{"formula": "gaseous Ga(SiH3)Cl2", "xc": "PBE0-D3(BJ)", "Ga-Si distance (centre to ligand) [Å]": 2.382, "Ga-Cl distance (centre to ligand) [Å]": 2.135, "intrinsic atomic orbital charge on the central Ga [e]": 0.61, "Bader charge on the central Ga [e]": 1.05}
{"formula": "silylation channel of the gas-phase GaF3 + SiH4 reaction leading to Ga(SiH3)F2 + HF", "xc": "ωB97X-D3(BJ)", "Ga-Si distance (new bond in the first product) [Å]": 2.37, "Ga-Si Mayer bond order (new bond in the first product)": 0.96, "Hirshfeld charge on the Ga in the first product [e]": 0.57, "H-F distance (new bond in the second product) [Å]": 0.93, "H-F Mayer bond order (new bond in the second product)": 0.97}
{"formula": "gaseous Ga(SiH3)2⁻", "case": "singlet, anion of: bis(silyl)gallium", "xc": "ωB97X-D3(BJ)", "Ga-Si distance (center to ligand) [Å]": 2.520, "Si-Ga-Si angle [degrees]": 83}
{"formula": "gaseous Ga(SiMe3)Cl2⁺", "case": "doublet, cation of: dichloro(trimethylsilyl)gallium", "xc": "ωB97X-D3(BJ)", "Ga-Si distance [Å]": 2.656, "Ga-Cl distance (center to ligand) [Å]": 2.084, "Cl-Ga-Cl angle [degrees]": 137, "smallest Cl-Ga-Si angle [degrees]": 111, "largest Cl-Ga-Si angle [degrees]": 112}
{"formula": "gaseous Ga(SiH3)⁻", "case": "doublet, anion of: (silyl)gallium", "xc": "ωB97X-D3(BJ)", "Ga-Si distance [Å]": 2.545}